{"formula": "B2NSb", "sg": "R3m", "xc": "r2SCAN", "density of states within about 0.2 eV of the Fermi level [states/eV per atom]": 0.176, "mean Fermi velocity [10⁵ m/s]": 4.349}